Task: estimate the WC result for Rb2K2ZnP2 [#160] (remark: doubtful: it includes the strain energy of another functional's geometry).
Answer: energy relative to the composition-weighted average of K4ZnP2 and Rb4ZnP2 in their R-3m forms 5.146 meV atom⁻¹